Calculated properties

PBEsol run on Pt3CaSi (I4mm, #107) finished: compression modulus = 159 GPa
r2SCAN run on GaInAl2P3Sb (Amm2, #38) finished: compression modulus = 74 GPa
MACE-MPA-0 (machine-learned potential) run on ZnMg5Be2S8 (C2, #5) finished: compression modulus = 62 GPa
PET-OMat-S (machine-learned potential) run on Al5As3Se3 (Pmm2, #25) finished: compression modulus = 44 GPa
HISS run on ScMgNO (P4/mmm, #123) finished: compression modulus = 199 GPa
PET-OMat-S (machine-learned potential) run on Ni3Co3PdMn (Pm, #6) finished: compression modulus = 170 GPa
MACE-MPA-0 (machine-learned potential) run on Sn4Fe (P4/mcc, #124) finished: compression modulus = 40 GPa
PBEsol run on NbTi2Sb (P4/mmm, #123) finished: compression modulus = 140 GPa